Calculations on Tl2TcBr5Cl (I4mm) with r2SCAN+rVV10 yield a splitting between the top valence band and the next same-spin band of 0.00 eV.

Calculations on TlGaPaCl₆ (P-31c) with r2SCAN+rVV10 yield a splitting between the top valence band and the next same-spin band of 0.00 eV and an absolute VBM↑–VBM↓ separation of 1.76 eV.